Calculations on the Sr_Hf-C_O associate in monoclinic HfO₂ (P2₁/c) (charge -1, spin 1/2, on the O site with 3 Hf at a mean 2.08 Å, about C1 symmetry, nucleus: Hf with 7 O at 2.05 to 2.21 Å, 3.04 Å from the atom with the most spin) with HSE06 hybrid DFT (remark: the isotropic part lacks core polarization) yield a smallest-magnitude principal value of the ¹⁷⁷Hf hyperfine tensor of 7.35 MHz, a ¹⁷⁷Hf HFC principal value A_ii (second largest in magnitude) of 7.66 MHz and a largest-magnitude principal value of the ¹⁷⁷Hf hyperfine tensor of 10.1 MHz.
Calculations on the reaction NH3 → NH2* + H* (dissociative adsorption) on bare α-quartz SiO2(0001), closed by siloxane bridges (1.44 nm² cell) with r2SCAN+rVV10 (remark: another bond may react more easily; may be largely strain) yield a change in the supercell dipole normal to the surface (positive outward), products adsorbed vs. before the step of 0.32 e Å.